At the r2SCAN meta-GGA level, arsenopyrite-type RhSb₂ shows an average distance between Rh and its 6 nearest neighbours of 2.648 Å.